1. YTi2Fe9 (R-3m): DFT-r2SCAN density 6.83 g/cc, energy relative to the most stable decomposition products 4 meV per atom, cohesive energy of the solid 4.73 eV/atom, D(E_F) 0.41 per eV per atom
2. hexagonal Y6GaSi2 (P-62m, No. 189): DFT-r2SCAN density 4.71 g/cc, energy relative to the most stable decomposition products 32 meV per atom, cohesive energy of the solid 4.71 eV/atom, D(E_F) 0.44 per eV per atom
3. orthorhombic potassium tetrathioantimonate: r²SCAN+rVV10 density 2.69 g/cc, energy relative to the most stable decomposition products -42 meV per atom, cohesive energy of the solid 3.31 eV/atom
4. trigonal BaSrFe4O8 (P-31m, No. 162): r²SCAN+U density 4.59 g/cc, energy relative to the most stable decomposition products -4 meV per atom
5. Sr4PdO6 (R-3c): DFT-r2SCAN density 5.65 g/cc, energy relative to the most stable decomposition products -28 meV per atom, cohesive energy of the solid 5.02 eV/atom
6. PdGa (P213): DFT-r2SCAN density 9.92 g/cc, energy relative to the most stable decomposition products -75 meV per atom, cohesive energy of the solid 4.13 eV/atom, D(E_F) 0.26 per eV per atom
7. A7 P (R-3m): r²SCAN+rVV10 density 3.26 g/cc, energy relative to the most stable decomposition products 59 meV per atom, cohesive energy of the solid 3.49 eV/atom, D(E_F) 0.13 per eV per atom; vs observed: P (cubic P4, I-43m): density = 1820 kg/m³ (298 K); P (white, I-43m): cohesive energy = 75.18 kcal/mol (enthalpy of atomisation at 298.15 K)
8. LaPt2B2C (I4/mmm): r²SCAN+rVV10 density 11.62 g/cc, energy relative to the most stable decomposition products 12 meV per atom, cohesive energy of the solid 6.85 eV/atom, D(E_F) 0.33 per eV per atom
9. orthorhombic ordered Hg0.75Cd0.25Se (Pmn2_1, No. 31): r²SCAN+rVV10 density 7.40 g/cc, energy relative to the most stable decomposition products 25 meV per atom, cohesive energy of the solid 2.14 eV/atom
10. SrBi2O(BO3)2 (P63/m): r²SCAN+rVV10 density 6.92 g/cc, energy relative to the most stable decomposition products -3 meV per atom, cohesive energy of the solid 5.60 eV/atom
11. CaZnGa4 (P6/mmm): DFT-r2SCAN density 5.58 g/cc, energy relative to the most stable decomposition products 125 meV per atom, cohesive energy of the solid 2.73 eV/atom, D(E_F) 0.36 per eV per atom
12. trigonal Ga4Al2O9 (P-3c1, No. 165): DFT-r2SCAN density 5.70 g/cc, energy relative to the most stable decomposition products 20 meV per atom, cohesive energy of the solid 5.41 eV/atom
13. tetragonal BiCuMg30O32 (P4/mmm, No. 123): DFT-HSE06 density 4.08 g/cc, energy relative to the most stable decomposition products 66 meV per atom
14. tetragonal BaLa4Ag5 (P4/mmm, No. 123): DFT-r2SCAN density 7.09 g/cc, energy relative to the most stable decomposition products 20 meV per atom, cohesive energy of the solid 3.46 eV/atom, D(E_F) 0.80 per eV per atom
15. orthorhombic La4CoSn8 (Pmm2, No. 25): DFT-r2SCAN density 7.05 g/cc, energy relative to the most stable decomposition products 17 meV per atom, cohesive energy of the solid 4.23 eV/atom, D(E_F) 0.40 per eV per atom
16. AlB2-type tantalum diboride (P6/mmm, No. 191): DFT-r2SCAN density 12.30 g/cc, energy relative to the most stable decomposition products 65 meV per atom, cohesive energy of the solid 7.46 eV/atom, D(E_F) 0.31 per eV per atom; vs observed: density = 12.38 g/cm³, cohesive energy = 7.37 eV per atom (hexagonal, atomization energy from thermochemical data at 298 K)
17. orthorhombic ScNb2C3 (Pnma, No. 62): DFT-r2SCAN density 6.42 g/cc, energy relative to the most stable decomposition products 0 meV per atom, cohesive energy of the solid 7.36 eV/atom, D(E_F) 0.24 per eV per atom
18. rhombohedral Sc2O (R-3m, No. 166): r²SCAN+rVV10 density 3.80 g/cc, energy relative to the most stable decomposition products 96 meV per atom, cohesive energy of the solid 5.85 eV/atom, D(E_F) 0.79 per eV per atom
19. orthorhombic CuCdAlS3 (C222_1, No. 20): DFT-r2SCAN density 4.04 g/cc, energy relative to the most stable decomposition products 21 meV per atom, cohesive energy of the solid 3.80 eV/atom
20. hexagonal YAuSi (P6_3mc, No. 186): DFT-PBEsol density 8.72 g/cc, energy relative to the most stable decomposition products -21 meV per atom, D(E_F) 0.45 per eV per atom
21. AgAsSe2 (R-3m): r²SCAN+rVV10 density 6.71 g/cc, energy relative to the most stable decomposition products 42 meV per atom, cohesive energy of the solid 3.01 eV/atom, D(E_F) 0.03 per eV per atom
22. monoclinic Nb8TlC4 (C2/m, No. 12): DFT-r2SCAN density 8.69 g/cc, energy relative to the most stable decomposition products 63 meV per atom, cohesive energy of the solid 6.94 eV/atom, D(E_F) 0.46 per eV per atom
23. Sr3Ga4Ge4 (C2/m): DFT-r2SCAN density 5.32 g/cc, energy relative to the most stable decomposition products 50 meV per atom, cohesive energy of the solid 3.42 eV/atom, D(E_F) 0.24 per eV per atom
24. CdSbSe2Cl (Pnma): r²SCAN+rVV10 density 5.57 g/cc, energy relative to the most stable decomposition products -6 meV per atom, cohesive energy of the solid 2.89 eV/atom
25. orthorhombic YVO3 (Pnma, No. 62): r²SCAN+rVV10 density 5.60 g/cc, energy relative to the most stable decomposition products -53 meV per atom, cohesive energy of the solid 6.93 eV/atom
26. Rb2CrO3 (C2/c): DFT-r2SCAN density 4.41 g/cc, energy relative to the most stable decomposition products 13 meV per atom, cohesive energy of the solid 4.26 eV/atom
27. triclinic Al2(C8H22N2)(PO4)2F2 (P-1, No. 2): r²SCAN+D4 density 1.67 g/cc, energy relative to the most stable decomposition products 63 meV per atom
28. orthorhombic AuV2S4 (Imm2, No. 44): DFT-r2SCAN density 5.23 g/cc, energy relative to the most stable decomposition products 27 meV per atom, cohesive energy of the solid 4.41 eV/atom
29. monoclinic Cu2MgSiSe2S2 (C2, No. 5): r²SCAN+rVV10 density 4.18 g/cc, energy relative to the most stable decomposition products 28 meV per atom, cohesive energy of the solid 4.04 eV/atom
30. monoclinic In2Ga4O9 (C2/m, No. 12): DFT-r2SCAN density 6.17 g/cc, energy relative to the most stable decomposition products 9 meV per atom, cohesive energy of the solid 4.78 eV/atom
31. monoclinic Lu2IrGe2 (C2/m, No. 12): DFT-r2SCAN density 11.69 g/cc, energy relative to the most stable decomposition products -6 meV per atom, cohesive energy of the solid 5.68 eV/atom, D(E_F) 0.36 per eV per atom
32. SrV4O9 (P4/n): r²SCAN+U density 3.89 g/cc, energy relative to the most stable decomposition products 17 meV per atom